Calculated properties

Calculations on monoclinic LaZnHfAs3 (space group P2_1/m) with r2SCAN yield an E_f of -1.11 eV per atom.
Calculations on Mg9InSn2 (space group P4/mmm) (on the lattice of Mg9InGa2) with r2SCAN+rVV10 yield an electronic DOS in a window of about ±0.4 eV centered on the Fermi energy of 0.346 states/eV per atom.
Calculations on hexagonal Cu2Si (space group P-62m) with SCAN+rVV10 yield an average volume per atom of 11.8 Å³/atom.
With PBEsol, we obtain for monoclinic NiAg2Cu3 (space group P2/m) an average volume per atom of 13.0 Å³/atom.